{"formula": "BN on the mixed aluminum/scandium-terminated Al3Sc (111) surface", "xc": "rev-vdW-DF2", "shortest bond from adsorbate B to surface Al [Å]": 2.02, "shortest bond from adsorbate B to surface Sc [Å]": 2.83, "shortest bond from adsorbate N to surface Al [Å]": 1.94, "shortest bond from adsorbate N to surface Sc [Å]": 2.16, "B-N bond length within the adsorbate [Å]": 1.39}
{"formula": "BO adsorbed on Al-terminated γ-TiAl(110)", "xc": "rev-vdW-DF2", "shortest bond from adsorbate B to surface Al [Å]": 2.20, "shortest bond from adsorbate B to surface Ti [Å]": 2.20, "shortest bond from adsorbate O to surface Al [Å]": 1.90, "B-O bond length within the adsorbate [Å]": 1.32}